First-principles data

At the SG4 level, SrSiO3 (Pm-3m) (at 15 GPa) (remark: without LO-TO splitting) shows a highest-frequency Γ mode without LO–TO splitting of 711 cm⁻¹. According to HSE03, CdScLaZn (I4̄m2, No. 119) (fixed MgLaScCd cell) has a lowest ω_opt(Γ) (< 0 if imaginary) of 79.36 cm⁻¹. According to WC, YLaMg₄ (F4̄3m, No. 216) has an atomic volume of 26.3 Å3/atom. At the r²SCAN level, hexagonal HgO shows a n_∞ (orientational average) of 2.315. In the lab, HgO (montroydite, Pnma) shows a refractive index of 2.5 (at 589 nm). According to DFT-LDA, NaCsO (P4/nmm, No. 129) (remark: doubtful: it relaxed to a cell whose proportions differ from the given one's by over 8%) has a K_0 of 32 GPa. At the evGW@r²SCAN level, In5P3AsSb (Cm) (+2.25% biaxial strain in the (001) plane) shows a calculated E_gap of 0.46 eV. At the PET-OMat-S+D3(BJ) (machine-learned potential) level, AsNO (P3₂, No. 145) shows a mean κ_lat (T = 300 K) of 10.85 W/m-K, a phonon thermal conductivity perpendicular to the c-axis at 300 K of 8.643 W/m-K, a lattice thermal conductivity in the c direction at 300 K of 15.26 W/m-K and a mean κ_lat of the monoisotopic crystal at T = 300 K of 10.86 W/m-K. At the SevenNet-0+D3(BJ) (machine-learned potential) level, SnIrTe (P2₁/c, No. 14) shows a VRH shear modulus G of 28.78 GPa, a modulus of elasticity (Hill average) of 79.50 GPa, a Poisson's ratio (Hill) of 0.381, a speed of sound (longitudinal, polycrystalline) of 3.696 km/s, a transverse elastic wave velocity in the polycrystal of 1.618 km/s and a θ_D from elastic constants of 193.9 K. At the DFT-LDA level, MgCd2S2Te (P3m1) (+4.5% biaxial strain in the (0001) plane) shows an atomic volume of 27.3 Å3/atom. According to B3LYP+SOC, Cd₅Mg₂STe₆ (R3m, No. 160) has an atomic volume of 34.8 Å3/atom. At the GGA-PBEsol level, ZrWGeSi3 (P4mm) shows a bulk resistivity at room temperature of 22.4 uOhm cm. According to r²SCAN, Al₂In₄P₃Sb₃ (P3m1, No. 156) (uniaxially strained by +0.8% along [112̄0]) has a ΔE vs. the undeformed cell of 0.318 meV atom⁻¹ and a tension-positive uniaxial stress of 0.549 GPa.